Simulation summary

tetragonal Ba1 Mg1 Se4 Sn1 in P4/nbm, no. 125 | DFT (PBEsol) | electron effective mass: 0.30 m₀
hexagonal Mo1 Ni3 in P6₃/mmc, no. 194 | HSEsol | average DOS within approximately ±0.2 eV of the Fermi level: 0.641 states/eV per atom